PBEsol on HSE06 geometries gives Pt substituting for Si (Pt$_{Si}$) in 3C-SiC (F-43m) (3C polytype, charge 0, spin 1, about Cs symmetry, nucleus: C with 3 Si at 1.85 to 1.89 Å and 1 Pt at 2.04 Å, 2.04 Å from the atom with the most spin) (remark: the ground state is unsure) an isotropic ¹³C hyperfine coupling constant of 3.20 MHz, a ¹³C anisotropic hyperfine parameter b (A∥ = a + 2b) of 5.65 MHz and a local spin population from Voronoi analysis of 0.153 electrons. PBEsol on HSE06 geometries gives a C–Al defect pair (C$_{i}$–Al$_{C}$) in diamond (C) (charge -2, spin 1/2, about Cs symmetry, nucleus: C with 4 C at 1.50 to 1.56 Å, 2.17 Å from the atom with the most spin, mean of 2 alike) an isotropic ¹³C hyperfine coupling constant of 40.6 MHz, a ¹³C anisotropic hyperfine parameter b (A∥ = a + 2b) of 3.28 MHz and a local spin population from Voronoi analysis of 0.033 electrons. r2SCAN on HSE06 geometries gives a S–C defect pair (S$_{O}$–C$_{O}$) in monoclinic HfO$_{2}$ (P2$_{1}$/c) (charge +1, spin 1/2, on the O site with 3 Hf at a mean 2.08 Å and the O site with 3 Hf at a mean 2.08 Å, about C1 symmetry, nucleus: C with 1 S at 1.72 Å and 3 Hf at 2.20 to 2.37 Å, part of the defect and with the most spin) (remark: in a test radical the isotropic part was over 25% off the all-electron value) an isotropic ¹³C hyperfine coupling constant of 107 MHz and a ¹³C anisotropic hyperfine parameter b (A∥ = a + 2b) of 59.2 MHz.